DFT results

bare MgO(100) surface, ordered monolayer of the thiol C4H10S (R-SH → RS* + H*, R = butyl, H* on a surface anion), coverage 3.79 molecules nm⁻², 1 per surface cell
functional: rev-vdW-DF2
remark: protons moved, so the layer isn't quite the equation's product
number of gauche defects in the tails: 0 per cell
⟨N_bonds⟩ (molecule–surface): 1 per molecule
d(S_mol–Mg_surf): 2.82 angstrom

the aqueous oxidation of the Si-H bond of Si(OH)-H on an edge of a ten-atom cage cut from silicon and capped with H, as on a (100) face (a cluster model of silicon) by peracetic acid with HF, 3 further explicit waters, etchant at 1 mol/L, its parts already together, multistep oxidation
functional: ωB97M-V/C-PCM//B3LYP-D4
remark: this method missed its lab check; the change with temperature is unreliable
log10 k (Eyring, per bond, k in s⁻¹, 80 °C, 1 M preassociated etchant): -4.6

hydroxylated (-111) facet of m-HfO2 bearing 2.3 terminal and 2.3 bridging OH groups plus 2.3 adsorbed H2O per nm², O atom (bonded to C, and to Hf of the surface) of intact adsorbed acetic acid, surface concentration Γ = 0.76 nm⁻²
functional: r2SCAN+rVV10
remark: at best metastable, as a reacted form is lower
bonded O–C distance: 1.25 angstrom
oxygen–hafnium bond distance to the surface: 2.26 angstrom
vertical distance above the highest heavy atom of the adsorbate-free surface: 0.3 angstrom

H3O⁺-assisted cleavage of the Ge–Si bond by HF in water for the GeH2(SiH3)-SiH3 cluster model of SiGe, 3 explicit H2O added, c(etchant) = 1 mol/L, etchant parts already associated, dissociative
functional: r2SCAN-D4/SMD//B3LYP-D4
remark: this method missed its lab check; the change with temperature is unreliable; ωB97M-V's barriers for Ge and SiGe are far above those from measured etch rates
log10 k (Eyring, per bond, k in s⁻¹, 80 °C, 1 M preassociated etchant): -14.8

zircon-type HfSiO4, Si antisite on the Hf site, total magnetic moment 2 μB for q = +2 and 1 μB for q = +1
functional: DD-r2SCAN
remark: the same atoms are lower as another defect; such values missed their lab check
emission bandwidth at 0 K for electron capture by a center of charge +2: 0.57 eV

polar orthorhombic (Pca21) Hf0.5Zr0.5O2 with Ca on 3.12% of the cation sites and Ta on 6.25% of the cation sites, stress-free, one quasi-random Zr15Hf14Ta2CaO64 cell, uniform polarization reversal with oxygen crossing the cation planes, through Pbcm
functional: r2SCAN+rVV10
transition-state volume per cation: 32.74 Å^3
computed energy band gap (at the transition state): 4.15 eV

chlorinated alpha-Al2O3(0001), terminal Cl at 5.1 per nm² and bridging OH at 5.1 per nm², reaction O-H* + Si2Cl6 → O-Si(SiCl3)Cl2* + HCl (first ligand exchange; SiCl3 = trichlorosilyl), in-plane supercell area of 1.37 nm²
functional: r2SCAN+rVV10
remark: not checked against measurements
pre-reaction adsorption energy (negative = energetically favorable): -0.31 eV
reaction energy from separated reactants to separated products: 1.94 eV
energy of the adsorbed products relative to the separated reactants, prior to desorption: 1.96 eV
desorption energy E_des of the gaseous product: -0.02 eV

CH2OH adsorbed on Ir(211) precovered with 9.1 CO per nm², 1.09 nm² cell
functional: optB88-vdW//rev-vdW-DF2
remark: the same calculation in rev-vdW-DF2 missed its lab check on clean surfaces; the layer rearranges into a higher form than its reference, and a lower one may exist
ΔEf (vs. CH4(g), H2O(g), H2(g)): 1.25 eV

Ge (Fd-3m) substitutionally doped with 1.4×10²¹ cm⁻³ V (3.12 at.%), neutral dopants on a regular lattice, r2SCAN cell of the dopant-free crystal, SOC off, L valley used for the CBM
functional: TASK on r2SCAN geometries
remark: not checked against measurements
rigid-band EV − EF of the undoped host at the same hole density: 0.543 eV
D(EF) for rigid bands of the pure host at matched hole density: 4.4e+21 per eV per cm³

MgZnSe2 (P-4m2), Sr on Zn's site, an ordered alloy
functional: r2SCAN+rVV10 with HSE06 band edges + a polaron self-interaction correction
remark: a charge may not be stable; the host's gap may be too narrow
(+1/0) donor level above the valence band: 0.10 eV
(+1/0) donor level below the conduction band: 2.84 eV

amorphous mixed oxide of indium, gallium and zinc in the atomic proportions 2:1:2, O atom (bonded to 2 In and 1 Ga; 3.44 Å from the defect) at interstitial H (charge -1; as a hydroxyl; nearest metals Ga at 2.3 Å, Ga at 2.5 Å, Ga at 2.6 Å, Zn at 2.6 Å and In at 2.6 Å)
functional: HSE06 on r2SCAN geometries
remark: such values missed their lab check; a learned potential made the glass; metals trap two of the electrons, and in HSE06 such forms are almost never as stable as charge +1; includes a lasting rearrangement of the glass
¹⁷O quadrupolar coupling constant C_Q: 5.13 MHz

hydroxylated rutile SnO2(110) with 4.7 terminal OH and 4.7 μ-OH per nm², reaction O-H* + SiH3(NiPr2) → O-SiH3* + HNiPr2 (first ligand exchange), A = 1.29 nm² per surface cell
functional: rev-vdW-DF2//r2SCAN+rVV10
remark: not checked against measurements; sensitive to the slab's thickness
ΔE_ads before reaction (negative if bound): -0.54 eV